Computed values

r2SCAN meta-GGA gives orthorhombic Al6AsN3P2 in Pmm2 a volume of 12.4 Å³ per atom. r2SCAN meta-GGA predicts that monoclinic C2Ge3PbSi14 in Pm (+2% (100) biaxial strain) has a volume of 20.0 Å³ per atom.